[r2SCAN] IrPtGe4 [P4/mmm]: theoretical band gap = 0.00 eV
[optB88-vdW] Ta4SiCN2 [Pmm2]: formation energy = -0.50 eV per atom
[SG4] ZrRuAuZn [Pmmm], on the lattice of ZrRuRhZn: density of states within about 0.2 eV of the Fermi level = 0.728 states/eV per atom, mean Fermi velocity = 3.335 10⁵ m/s
[HISS] SnPtS2Se2 [P-3m1], +1% biaxial strain in the (0001) plane: theoretical band gap = 0.90 eV
[PBEsol] ScNbRh₄ [F4̄3m]: bulk modulus = 225 GPa
[r²SCAN+D3(BJ)] SrHOI [P63mc]: static dielectric constant = 6.7
[OFR2] Mg₃NbSbO₈ [R3m]: formation energy = -2.36 eV per atom
[DD-RSH-CAM] LiClF₂ [R3̄m]: theoretical band gap = 6.30 eV
[mBJ] Cd₆S₅Se [P3m1]: mean electron effective mass = 0.23 electron masses
[BLYP] AgCuSn₂ [P4/mmm]: volume = 22.7 Å³ per atom
[HSE06] D019 WCo₃ [P6₃/mmc], -1% (0001) biaxial strain: theoretical band gap = 0.00 eV
[r2SCAN] Sn₃Ge₂SiN₈ [R3m], at 3 gigapascals: lowest optical phonon at the zone centre (negative if imaginary) = 97.10 cm⁻¹, mean lattice thermal conductivity at 300 K = 22.66 W/(m K), lattice thermal conductivity across the c axis at 300 K = 21.09 W/(m K), lattice thermal conductivity along the c axis at 300 K = 25.79 W/(m K), mean lattice thermal conductivity at 300 K with a single isotope of each element = 23.58 W/(m K)